Q: What does r2SCAN meta-GGA give for Mg5In6 (space group P-1)?
A: The average Bader volume of Mg is 8.2 Å³ and the average Bader volume of In is 37.1 Å³.